{"compound": "amorphous InGaZnO4 (cooled at 3 K/ps)", "system": "In atom (with a share of the trapped electrons; neighbours O at 2.06, 2.12, 2.46 and 2.51 Å; nearest metal In at 2.96 Å; 1.78 Å from the defect) at an O vacancy (charge 0; the missing O was bonded to 2 In and 1 Zn; nearest metals In at 1.8 Å, In at 1.9 Å, Zn at 2.0 Å, Ga at 3.0 Å and Zn at 3.4 Å)", "method": "DFT-r2SCAN", "remark": "not checked against measurements; a learned potential made the glass; with the core hole its sign may differ", "initial-state contribution to the In 1s binding energy shift from the average over In atoms in the defect-free film [eV]": 0.27, "In 1s binding energy shift without final-state effects, relative to the same atom in the absence of the defect [eV]": 0.33}
{"compound": "a-InGaZnO (In:Ga:Zn = 10:1:1)", "system": "In atom (bonded to 6 O; 3.91 Å from the defect) at interstitial H (charge +1; as a hydroxyl; nearest metals In at 2.5 Å, In at 2.7 Å, Ga at 2.7 Å, In at 2.8 Å and In at 2.9 Å)", "method": "DFT-r2SCAN", "remark": "not checked against measurements; a learned potential made the glass; includes a lasting rearrangement of the glass; without the cell's charged background, about 0.2 eV higher per unit of positive charge; with the core hole its sign may differ", "initial-state contribution to the In 1s binding energy shift from the average over In atoms in the defect-free film [eV]": 0.03, "In 1s binding energy shift without final-state effects, relative to the same atom in the absence of the defect [eV]": 0.05}
{"compound": "amorphous In-Ga-Zn oxide (In:Ga:Zn = 3:1:2)", "system": "In atom (neighbours O at 2.14, 2.15, 2.20, 2.25 and 2.26 Å; H at 1.78 Å; nearest metal Zn at 3.00 Å; 1.78 Å from the defect) at interstitial H (charge -1; as H on metal; nearest metals In at 1.8 Å, Ga at 2.2 Å, Zn at 2.3 Å, In at 3.1 Å and In at 3.3 Å)", "method": "DFT-r2SCAN", "remark": "not checked against measurements; a learned potential made the glass; usually not the lowest form at this charge; without the cell's charged background, about 0.2 eV higher per unit of positive charge; with the core hole its sign may differ", "initial-state contribution to the In 1s binding energy shift from the average over In atoms in the defect-free film [eV]": -0.34, "In 1s binding energy shift without final-state effects, relative to the same atom in the absence of the defect [eV]": -0.49}
{"compound": "a-InGaZnO (In:Ga:Zn = 2:1:1)", "system": "In atom (bonded to 5 O; 3.79 Å from the defect) at an O vacancy holding one H (charge +1; as H on metal; the missing O was bonded to 2 Ga and 1 Zn; nearest metals Ga at 1.8 Å, Zn at 1.9 Å, Ga at 2.6 Å, Ga at 2.7 Å and Ga at 3.7 Å)", "method": "DFT-r2SCAN", "remark": "not checked against measurements; a learned potential made the glass; without the cell's charged background, about 0.2 eV higher per unit of positive charge; with the core hole its sign may differ", "initial-state contribution to the In 1s binding energy shift from the average over In atoms in the defect-free film [eV]": 0.50, "In 1s binding energy shift without final-state effects, relative to the same atom in the absence of the defect [eV]": 0.05}
{"compound": "a-In₂O₃", "system": "In atom (with a share of the trapped electrons; neighbours O at 2.13, 2.19, 2.28 and 2.61 Å; nearest metal In at 3.04 Å; 1.51 Å from the defect) at an O vacancy (charge 0; the missing O was bonded to 3 In; nearest metals In at 1.5 Å, In at 1.8 Å, In at 3.0 Å, In at 3.6 Å and In at 3.7 Å)", "method": "DFT-r2SCAN", "remark": "not checked against measurements; a learned potential made the glass; with the core hole its sign may differ", "initial-state contribution to the In 1s binding energy shift from the average over In atoms in the defect-free film [eV]": 0.57, "In 1s binding energy shift without final-state effects, relative to the same atom in the absence of the defect [eV]": 0.40}
{"compound": "a-InGaZnO (In:Ga:Zn = 4:2:3)", "system": "In atom (bonded to 5 O; 3.36 Å from the defect) at an O vacancy (charge 0; the missing O was bonded to 3 In; nearest metals In at 1.5 Å, In at 2.1 Å, In at 2.5 Å, Zn at 2.8 Å and Zn at 3.3 Å)", "method": "DFT-r2SCAN", "remark": "not checked against measurements; a learned potential made the glass; with the core hole its sign may differ", "initial-state contribution to the In 1s binding energy shift from the average over In atoms in the defect-free film [eV]": 0.15, "In 1s binding energy shift without final-state effects, relative to the same atom in the absence of the defect [eV]": -0.03}
{"compound": "a-InGaZnO (In:Ga:Zn = 4:1:1)", "system": "In atom (bonded to 5 O; to 6 O without the defect; 2.41 Å from the defect) at an O vacancy holding two H (charge +2; as one H on metal and a hydroxyl; the missing O was bonded to 3 In and 1 Zn; nearest metals Zn at 1.9 Å, In at 2.1 Å, In at 2.2 Å, In at 2.4 Å and In at 3.6 Å)", "method": "DFT-r2SCAN", "remark": "not checked against measurements; a learned potential made the glass; without the cell's charged background, about 0.2 eV higher per unit of positive charge; with the core hole its sign may differ", "initial-state contribution to the In 1s binding energy shift from the average over In atoms in the defect-free film [eV]": 0.57, "In 1s binding energy shift without final-state effects, relative to the same atom in the absence of the defect [eV]": 0.43}
{"compound": "amorphous In-Ga oxide (In:Ga = 1:1)", "system": "In atom (bonded to 6 O; 3.54 Å from the defect) at an O vacancy holding one H (charge -1; as H on metal; the missing O was bonded to 3 In and 1 Ga; nearest metals In at 2.0 Å, Ga at 2.1 Å, In at 2.2 Å, In at 2.4 Å and Ga at 3.2 Å)", "method": "DFT-r2SCAN", "remark": "not checked against measurements; a learned potential made the glass; it may ionize in a larger cell; metals trap two of the electrons, and in HSE06 such forms are almost never as stable as charge +1; without the cell's charged background, about 0.2 eV higher per unit of positive charge; with the core hole its sign may differ", "initial-state contribution to the In 1s binding energy shift from the average over In atoms in the defect-free film [eV]": 0.03, "In 1s binding energy shift without final-state effects, relative to the same atom in the absence of the defect [eV]": 0.09}
{"compound": "a-InGaZnO (In:Ga:Zn = 2:1:2)", "system": "In atom (bonded to 4 O; to 5 O without the defect; 2.22 Å from the defect) at an O vacancy (charge 0; the missing O was bonded to 1 In, 1 Ga and 1 Zn; nearest metals Ga at 1.5 Å, Zn at 1.6 Å, In at 2.2 Å, Zn at 3.3 Å and Zn at 3.4 Å)", "method": "DFT-r2SCAN", "remark": "not checked against measurements; a learned potential made the glass; with the core hole its sign may differ", "initial-state contribution to the In 1s binding energy shift from the average over In atoms in the defect-free film [eV]": 0.29, "In 1s binding energy shift without final-state effects, relative to the same atom in the absence of the defect [eV]": 0.48}